DFT results

At the HISS level, near-interface V_N, SiO2 on the polar faces of Al0.25Ga0.75N (5.9 Å deep in Al0.25Ga0.75N from interface 2, the N-polar (000-1) face of Al0.25Ga0.75N in contact with SiO2, coordinated by 2 Al and 2 Ga) (remark: one site in one model; not converged with the cell's size; an unsure charge correction; the same calculation in HSE06 missed its lab check) shows an ε(+3/+1) − E_VBM, Al0.25Ga0.75N of 1.50 eV. At the HISS + one-dimensional multiphonon theory with HSE06 coupling level, C on Al's site in wurtzite AlN [P63mc] (net spin 1 μB at charge 0 and 0 μB at charge -1) (remark: such values missed their lab check badly, and real capture can be far faster) shows an electron capture cross section by direct multiphonon emission at 300 K for the defect in charge state 0 of 4e-15 cm². At the PBEsol level, polar orthorhombic (Pca21) ZrO2 with Eu on 6.25% of the cation sites and compensating vacancies on 1.56% of the O sites (stress-free, one quasi-random Zr30Eu2O63 cell, lowest unconstrained path found for polarization reversal in 32 formula units) (remark: not checked against measurements) shows a ΔEsw (switching barrier) of 15.3 meV per formula unit. According to r2SCAN, an α-In2Se3-type single layer of GaInS2Se whose five atomic planes run S, Ga, Se, In, S from the bottom up (AbBaC-stacked polar form on its own relaxed lattice, the reference polar form having its fourfold metal below) (remark: not checked against measurements) has an energy relative to the polar phase of -1.87 meV per 5-atom cell.